DFT results

Compound, Symmetry, System, Functional, Remark, Result
Hf₂S, P6₃/mmc, -, WC, -, density of electronic states g(E) within roughly 0.4 eV on either side of the Fermi level 0.465 states/eV per atom
MgScPd₄Ga₂, R3̄m, "neutral scandium-on-palladium antisite defect (next to 4 Ga, 3 Mg and 1 Sc), supercell size: 32 atoms", r²SCAN, -, density of electronic states g(E) within roughly 0.4 eV on either side of the Fermi level 0.458 states/eV per atom
Sn3Ge7Si2, Cm, -, optB88-vdW, -, density of electronic states g(E) within roughly 0.4 eV on either side of the Fermi level 0.052 states/eV per atom
ScBiRu₂O₆, R3, "substitutional aluminum on the scandium site, substitution level 1/4", r2SCAN+SOC, "doubtful: the average over energy may be far from the value at the Fermi level itself, and can even change the other way", density of electronic states g(E) within roughly 0.4 eV on either side of the Fermi level 0.613 states/eV per atom
Zr₃InN, Cmcm, "neutral indium vacancy, supercell size: 30 atoms", r²SCAN, -, density of electronic states g(E) within roughly 0.4 eV on either side of the Fermi level 0.585 states/eV per atom
AgCu₂AlIn₃, Amm2, -, PBEsol, -, density of electronic states g(E) within roughly 0.4 eV on either side of the Fermi level 0.373 states/eV per atom
CoPd₂Pt₂Ni₄, Imm2, -, PBEsol, -, density of electronic states g(E) within roughly 0.4 eV on either side of the Fermi level 1.368 states/eV per atom; spin polarization near EF -57.41 %; highest spin magnetic moment among all atomic sites 1.986 μB; formation energy referenced to the I4/mmm phases of CoPt₄Ni₄ and CoPd₄Ni₄ -6.469 meV/atom
Hf2TaNbC4, I4/mmm, -, TM, -, density of electronic states g(E) within roughly 0.4 eV on either side of the Fermi level 0.272 states/eV per atom
SrY₃Au₄Al₄, Pm, -, PBEsol, -, density of electronic states g(E) within roughly 0.4 eV on either side of the Fermi level 0.565 states/eV per atom; formation energy referenced to the Pnma phases of SrAuAl and YAuAl 23.46 meV/atom
NbMoWSe₆, Cm, -, TM, -, density of electronic states g(E) within roughly 0.4 eV on either side of the Fermi level 0.383 states/eV per atom
BaSrIr₂Rh₄In₈, P2/m, -, r²SCAN, -, density of electronic states g(E) within roughly 0.4 eV on either side of the Fermi level 0.506 states/eV per atom; formation energy referenced to the R3̄m phases of BaIrRh₂In₄ and SrIrRh₂In₄ 1.403 meV/atom
CaAuAl, P4/nmm, "Sn substituting for Al, 1 in 8", r²SCAN, -, density of electronic states g(E) within roughly 0.4 eV on either side of the Fermi level 0.409 states/eV per atom
Zr₃AlC, Cmcm, "substitutional sodium on the zirconium site (15-fold site), substitution level 1/18", BEEF-vdW, -, density of electronic states g(E) within roughly 0.4 eV on either side of the Fermi level 0.686 states/eV per atom
Mn₂AuN, R3̄m, "neutral manganese vacancy, supercell size: 28 atoms", PBEsol, -, density of electronic states g(E) within roughly 0.4 eV on either side of the Fermi level 0.628 states/eV per atom; spin polarization near EF -32.15 %; net μ_spin per cell 27.98 μB; highest spin magnetic moment among all atomic sites 2.281 μB
Sc₄P₃Te, P6₃/mmc, "substitutional tantalum on the scandium site (3-fold site), with 3.12% tantalum", r²SCAN, -, density of electronic states g(E) within roughly 0.4 eV on either side of the Fermi level 0.302 states/eV per atom
Nb₂MoAlC₂, P3m1, "neutral aluminum vacancy (next to 6 Al and 6 Nb), supercell size: 48 atoms", vdW-DF2, -, density of electronic states g(E) within roughly 0.4 eV on either side of the Fermi level 0.468 states/eV per atom
Pd8InAl2, P-1, -, rev-vdW-DF2, -, density of electronic states g(E) within roughly 0.4 eV on either side of the Fermi level 0.410 states/eV per atom
Hf₂Ge, I4/mcm, "substitutional lutetium on the hafnium site, substitution level 1/16", r2SCAN+SOC, -, density of electronic states g(E) within roughly 0.4 eV on either side of the Fermi level 0.457 states/eV per atom
MgPd₂Ga, P6₃/mmc, "substitutional germanium on the gallium site, substitution level 1/8", PBEsol, -, density of electronic states g(E) within roughly 0.4 eV on either side of the Fermi level 0.399 states/eV per atom
Ti2Rh, I4/mmm, "Au substituting for Ti, 1 in 18", r²SCAN, -, density of electronic states g(E) within roughly 0.4 eV on either side of the Fermi level 0.704 states/eV per atom
TaMo₁₅Ga₈C₈, P3m1, -, PBEsol, -, density of electronic states g(E) within roughly 0.4 eV on either side of the Fermi level 0.573 states/eV per atom
Ag3Cu, P-6m2, "Pt substituting for Cu, 1 in 9", PBEsol, -, density of electronic states g(E) within roughly 0.4 eV on either side of the Fermi level 0.283 states/eV per atom
Pd8SbP2, C2/m, -, PBEsol, -, density of electronic states g(E) within roughly 0.4 eV on either side of the Fermi level 0.379 states/eV per atom; Hill shear modulus 40.48 GPa; isotropic Young's modulus in the Voigt–Reuss–Hill (VRH) scheme 113.0 GPa; Poisson's ratio (Hill) 0.396; polycrystalline longitudinal sound velocity 4.749 km/s; isotropic aggregate VS 1.973 km/s
Pt₆ZnSb, P4/mmm, "neutral platinum vacancy (next to 8 Pt, 2 Sb and 2 Zn), supercell size: 32 atoms", SOGGA, -, density of electronic states g(E) within roughly 0.4 eV on either side of the Fermi level 0.503 states/eV per atom
cubic ZrN, -, "substitutional silver on the zirconium site, substitution level 1/27", HSE06, -, density of electronic states g(E) within roughly 0.4 eV on either side of the Fermi level 0.236 states/eV per atom
Ba₄CaAl₅Sn, P6̄m2, "substitutional bismuth on the tin site, substitution level 1/4", HISS, -, density of electronic states g(E) within roughly 0.4 eV on either side of the Fermi level 0.207 states/eV per atom
YbCu₂, P6₃/mmc, "substitutional gold on the copper site (site 2 of 2), with 12.5% gold", BEEF-vdW, "doubtful: the average over energy may be far from the value at the Fermi level itself, and can even change the other way", density of electronic states g(E) within roughly 0.4 eV on either side of the Fermi level 0.475 states/eV per atom
SrPtAu₁₁, P1̄, -, r²SCAN, -, density of electronic states g(E) within roughly 0.4 eV on either side of the Fermi level 0.271 states/eV per atom
MoCo₂Ni, I4/mmm, -, vdW-DF-cx, -, density of electronic states g(E) within roughly 0.4 eV on either side of the Fermi level 1.200 states/eV per atom
BaCaZn, P4/mmm, "substitutional strontium on the barium site, with 12.5% strontium", N12, -, density of electronic states g(E) within roughly 0.4 eV on either side of the Fermi level 0.941 states/eV per atom
Mg₁₂Zn₂AlGa, P4/mmm, -, PBEsol, -, density of electronic states g(E) within roughly 0.4 eV on either side of the Fermi level 0.385 states/eV per atom; formation energy referenced to the Cmmm phases of Mg₆ZnAl and Mg₆ZnGa -0.131 meV/atom
Cu6InO8, Fm-3m, "C substituting for O, 3.12% C", r2SCAN+D3(BJ), -, density of electronic states g(E) within roughly 0.4 eV on either side of the Fermi level 0.409 states/eV per atom